DFT results

crystal & case & functional & remark & principal ²⁷Al hyperfine coupling of smallest magnitude [MHz] & intermediate-magnitude principal component of A(²⁷Al) [MHz] & aluminum-27 A-tensor principal value with the largest magnitude [MHz] \\
\hline
α-Al2O3 & Hf substituting for Al, charge 0, spin 1/2, about C3 symmetry, nucleus: Al with 6 O at 1.85 to 1.99 Å, 5.02 Å from the atom with the most spin, mean of 3 alike & HSE06 & the isotropic part lacks core polarization & 3.66 & 3.81 & 4.74 \\